Within HSE, interstitial H next to interstitial N in monoclinic HfO2 in P21/c (net spin 0 μB at charge +2 and 1 μB at charge +1, in a metastable form at charge +1) (remark: one charge is never the lowest (negative U)) is found to have a mass-weighted structural difference ΔQ = (Σ mi ΔR_i²)^½ between charge states +2 and +1 of 2.59 amu^½ Å and a largest shift in atomic position between the relaxed +2 and +1 charge states of 0.18 angstrom.